Calculated properties

Al2N (space group R-3m) by vdW-DF-cx → density of states within about 0.2 eV of the Fermi level 0.175 states/eV per atom
tetragonal HfTiTaPd (space group P4mm) by HISS+SOC → density of states within about 0.2 eV of the Fermi level 0.678 states/eV per atom, mean Fermi velocity 5.060 10⁵ m/s
monoclinic ScAlCl6 (space group C2) by optB88-vdW → calculated smallest direct gap 3.651 eV
CaC2N2S2 (space group C2/c) by HSE06 → calculated band gap 4.63 eV
cubic MgLuPdAg (space group F-43m) by PBEsol → lowest optical phonon at the zone centre (negative if imaginary) 82.24 cm⁻¹, electron-phonon coupling constant λ 0.499, electrons' mean free path at 300 K 6.667 nm
orthorhombic Mo2Al3 (space group Fdd2), on the lattice of Nb2Al3 by r²SCAN → calculated band gap 0.00 eV
trigonal MgBeZnTe3 (space group P3m1) by HSE12s → volume 28.2 Å³ per atom
AgAl4 (space group C2/m) by HSE06 → density of states within about 0.2 eV of the Fermi level 0.286 states/eV per atom